First-principles data

When Mg7ZnSn4 (P-43m) is calculated with SCAN, the computed Eg is 0.00 eV. When GaPOS3 (P1) (+2.4% uniaxial strain along [001]) is calculated with r2SCAN meta-GGA (remark: without LO-TO splitting), the top zone-centre optical mode is 981 cm-1. When ZrNi5 (Cmmm) (+0.8% uniaxial strain along [010]) is calculated with EAM (force field), the volume is 12.1 Å^3/atom. We ran HSE06 hybrid DFT on Pd2PtSn (P4/mmm) (-4.5% biaxial strain in the (001) plane) and found that its computed Eg is 0.00 eV. When KRhS2 (R-3m) is calculated with DFT (PBEsol), the E_form is -0.84 eV atom⁻¹. When NaMgRhH6 (F-43m) is calculated with MACE-MPA-0 (machine-learned potential), the E_form is -0.37 eV atom⁻¹. We ran PET-OMAD-S (machine-learned potential) on InAl2P2Sb (Cm) and found that its Hill shear modulus is 31.95 GPa, its isotropic Young's modulus in the Voigt–Reuss–Hill (VRH) scheme is 82.34 GPa, its Poisson's ratio (Hill) is 0.288, its Vickers hardness (empirical model) is 4.825 GPa, its polycrystalline longitudinal sound velocity is 5.200 km/s and its transverse wave speed cT in a polycrystalline solid is 2.835 km/s. We ran r2SCAN meta-GGA on Sr2Fe2OSe2F2 (I4/mmm) (at 12 GPa) (remark: without LO-TO splitting) and found that its top zone-centre optical mode is 538 cm-1. When Mn2Fe2Ni (I4mm) (+1% uniaxial strain along [001]) is calculated with MEAM (force field), the volume is 11.9 Å^3/atom. We ran SevenNet-0 (machine-learned potential) on AgSnGaF6 (P312) (-2% biaxial strain in the (11-20) plane) and found that its strain energy is 0.238 meV/atom and its average in-plane stress (σxx + σyy)/2 (tensile > 0) is -0.215 GPa. When Na3CdF6 (R3) is calculated with DFT (PBEsol), the wavenumber of the lowest-lying optical phonon at the Brillouin zone centre (negative if imaginary) is 118.7 cm-1. When Rb2Zn2OSe2 (C2/m) (-1% uniaxial strain along [100]) is calculated with PBEsol+D3(BJ)+U, the computed Eg is 2.02 eV. When Ge2Sn3 (R3m) (+4.5% biaxial strain in the (0001) plane) is calculated with DFT (PBEsol) (remark: without LO-TO splitting), the top zone-centre optical mode is 211 cm-1. When W2IrRh (P4/mmm) is calculated with revTPSS, the density of states N(E) averaged over approximately EF ± 0.2 eV is 0.442 states/eV per atom and the ⟨vF⟩ is 7.385 10⁵ m/s. We ran r²SCAN+rVV10 on ScNiPdIn (F-43m) and found that its density of states N(E) averaged over approximately EF ± 0.2 eV is 0.531 states/eV per atom and its ⟨vF⟩ is 5.825 10⁵ m/s. When SiSn (R3m) is calculated with r2SCAN meta-GGA, the crystal density is 4.478 g/cm^3, the mean nearest-neighbour distance is 2.603 Å, the a is 4.251 Å, the c lattice constant is 73.05 Å and the mean Sn-site bond distance (CN = 4) is 2.605 Å. When Ta2TiNb3 (R-3m) is calculated with LAK (remark: doubtful: it includes the strain energy of another functional's geometry), the E_form is 0.17 eV atom⁻¹. When ZrTi (P4/mmm) is calculated with PET-OMAD-S (machine-learned potential), the Hill shear modulus is 18.78 GPa, the isotropic Young's modulus in the Voigt–Reuss–Hill (VRH) scheme is 52.64 GPa, the maximum phonon frequency at Γ (simulation cell) is 212.0 cm-1, the ΔH_mix from the Fm-3m end members Zr and Ti is 24.70 meV/atom, the Poisson's ratio (Hill) is 0.401 and the polycrystalline longitudinal sound velocity is 4.364 km/s. When MgCdS2 (R3m) (+1% uniaxial strain along [0001]) is calculated with WC, the volume is 24.1 Å^3/atom. We ran DFT (PBEsol) on LiCuAl2Te4 (I-4) and found that its hole effective mass mh* harmonically averaged over directions is 0.355 m0, its Hill shear modulus is 18.22 GPa, its isotropic Young's modulus in the Voigt–Reuss–Hill (VRH) scheme is 47.82 GPa, its stiffness matrix element C11 is 58.13 GPa and its stiffness matrix element C12 is 33.16 GPa. When LuHfN (P-6m2) is calculated with HSE06 hybrid DFT, the E_form is -1.13 eV atom⁻¹. When AlBAs2 (P-4m2) (+0.75% biaxial strain in the (001) plane) is calculated with HSE06 hybrid DFT, the wavenumber of the lowest-lying optical phonon at the Brillouin zone centre (negative if imaginary) is 83.37 cm-1. When TiPt2 (I4/mmm) is calculated with PET-OMat-S (machine-learned potential) (remark: doubtful: the cell is unstable against strain in DFT), the Hill shear modulus is 34.06 GPa, the isotropic Young's modulus in the Voigt–Reuss–Hill (VRH) scheme is 96.76 GPa, the stiffness matrix element C11 is 218.1 GPa, the stiffness matrix element C12 is 216.6 GPa, the stiffness matrix element C13 is 168.1 GPa and the stiffness matrix element C33 is 279.1 GPa. We ran DFT (PBEsol) on Cd4ZnSeTe4 (I-4m2) (-0.75% biaxial strain in the (001) plane) (remark: without LO-TO splitting) and found that its top zone-centre optical mode is 185 cm-1.